First-principles data

Crystal & System & Functional & Remark & Shortest bond length Al-O [Å] & Longest bond length Al-O [Å] \\
\hline
amorphous Al2O3 surface at a coverage of 7.2 OH per nm² & surface Al atom (bonded to 4 O; 3.0 Å below the adsorbate-free surface's top heavy atom) beside reacted ZrCp(NMe2)3 (turned into C11H24N3Zr (with H from the slab, on O)), adsorbate coverage of 0.45 per nm² & r²SCAN+rVV10 & one small patch, and a learned potential made the glass; the surface is metastable, as it has a lower form; other products may be lower & 1.75 & 1.80 \\